Calculated properties

TiN in Fm$\bar{3}$m, cubic, (100) cleavage through a layer of substitutional Hf on Ti sites, 1 Hf per 4 primitive 2D cells (2.79 nm⁻²), neutral cell, cleavage plane between layers 2.12 Å apart, both faces expose Ti and N
functional: r2SCAN+rVV10 on r2SCAN geometries
remark: not checked against measurements
change in relaxed ideal work of fracture per Hf atom (energy at the new surface minus that in the bulk, negative if embrittling): -0.38 eV
relative change in relaxed work of separation with respect to the pure crystal: -4.8 %
relaxed work of separation W$_{sep}$ (both surfaces combined): 3.41 J m-2